DFT results

At the PBE level, tetragonal PbTiSr2O6 [P4/mmm] shows a formation energy of -2.34 eV per atom.
At the PW91 level, a sheet of C (+1% uniaxial strain in its plane, at right angles to a shortest lattice vector, other dimensions held) (remark: doubtful: the k-mesh, or the interpolation on it, may be too coarse) shows a strain-induced change in total energy of 2.131 meV per atom and an in-plane uniaxial stress (+ tensile, − compressive) of 2.904 N/m.
At the SCAN level, cubic In3Lu [Pm-3m] (remark: doubtful: it includes the strain energy of another functional's geometry) shows a formation energy of -0.48 eV per atom.
At the PBEsol level, orthorhombic SnZr2HfO8 [Amm2] (+2.25% [001]/[100] shear strain) shows a CBM effective mass of 0.53 m_0.
At the PBE level, CuFeHf2O6 [R3] (remark: without LO-TO splitting) shows a highest phonon wavenumber at q = 0 (without LO–TO splitting) of 626 cm⁻¹.
According to LDA, cubic ordered Mg0.5Zn0.5O [Fd-3m] (remark: doubtful: it includes the strain energy of another functional's geometry) has a formation energy of -2.32 eV per atom.
At the GFN1-xTB (tight binding) level, trigonal SnW3SSe7 [P3m1] (-2.4% equibiaxial strain in (0001)) (remark: doubtful: it relaxed to a cell whose proportions differ from the given one's by over 8%) shows a density of electronic states g(E) within roughly 0.4 eV on either side of the Fermi level of 0.203 states/eV per atom, a strain-induced change in total energy of 5.188 meV per atom and a mean biaxial stress (tension positive) of -0.882 GPa.
According to PBEsol, an atomically thin sheet of ordered In0.75Ga0.25S has a length of lattice vector a of 3.764 Å, a lattice constant b of 6.533 Å, a ⟨dNN⟩ of 2.446 Å, a separation of the outermost nuclei along the surface normal of 5.147 Å and a first-shell Ga bond distance (max.) of 2.627 Å.
At the PBEsol level, tetragonal Ta2LaNaO6 [P4/mmm] (+1% equibiaxial strain in (110)) shows an atomic volume of 12.9 Å³/atom.
At the PBEsol level, tetragonal MoLaCsO5 [P4/nmm] (under 3 GPa) shows an atomic volume of 17.2 Å³/atom.
According to vdW-DF-cx, tetragonal SnPbLi2 [P4/mmm] (under uniaxial strain of +3% in the [110] direction) has an atomic volume of 21.6 Å³/atom.
According to PBEsol, monoclinic AlGaO3 [Cm] has an atomic volume of 10.0 Å³/atom.
At the vdW-DF-C09 level, rhombohedral ordered CdS0.8Se0.2 [R3m] (under 4 GPa) shows a calculated Eg (direct) of 0.938 eV.
According to GLLB-SC, triclinic PbGeSeS3 [P1] (remark: doubtful) has a CBM effective mass of 0.63 m_0.
At the MACE-MPA-0 (machine-learned potential) level, rhombohedral ScNaPBr [R3m] shows a second-order elastic constant C44 of 13.70 GPa, a νH of 0.264, a polycrystalline P-wave velocity of 4.530 km/s, a shear sound speed (polycrystalline) of 2.564 km/s and a ΘD (elastic) of 293.6 K.
According to r²SCAN, trigonal TiSiO4 [P-3m1] (under 6 GPa) has an atomic volume of 19.2 Å³/atom.
At the PBE level, L12 Ni3Fe [Pm-3m] (+2.4% biaxial strain in the (001) plane) shows a density of electronic states g(E) within roughly 0.2 eV on either side of the Fermi level of 0.759 states/eV per atom, an average Fermi velocity of 3.204 10⁵ m/s, a spin polarisation of the electronic states near the Fermi level of -60.12 %, a largest single-site spin moment (m_max) of 2.904 μ_B, a strain-induced change in total energy of 8.708 meV per atom and a mean biaxial stress (tension positive) of 5.205 GPa. Experiment gives unstrained Ni3Fe (Cu3Au type, Pm-3m) an ordered moment of 2.99 μB (for Fe, ordered state).
According to PBE, orthorhombic Ti2HfSrBa2O9 [Cmmm] has a formation energy of -3.14 eV per atom.
At the MEAM (force field) level, B2 NiAl [Pm-3m] (at 4.5 GPa) (remark: without LO-TO splitting) shows a highest phonon wavenumber at q = 0 (without LO–TO splitting) of 320 cm⁻¹.
According to PET-OMat-S (machine-learned potential), rhombohedral ordered Cd0.2Zn0.8S [R3m] (+2% strain along [0001], no Poisson relaxation) has a strain-induced change in total energy of 3.250 meV per atom and a uniaxial stress (tension positive) of 2.432 GPa.
According to PBE+D3, orthorhombic CuMgPCl [Pmm2] (under 6 GPa) has a density of electronic states g(E) within roughly 0.2 eV on either side of the Fermi level of 0.211 states/eV per atom and an average Fermi velocity of 5.067 10⁵ m/s.
At the PET-OMat-S (machine-learned potential) level, Rh2Ni3Al10 [P4/mmm] (+4.5% biaxial strain in the (001) plane) shows a strain-induced change in total energy of 37.88 meV per atom and a mean biaxial stress (tension positive) of 8.186 GPa.
According to r²SCAN, MoSeTe [R3m] (remark: doubtful: it includes the strain energy of another functional's geometry) has a formation energy of -0.49 eV per atom.
According to AM05, tetragonal ZrSiS [P4/nmm] (under uniaxial strain of +1.6% in the [100] direction) has a strain-induced change in total energy of 3.007 meV per atom and a uniaxial stress (tension positive) of 3.567 GPa.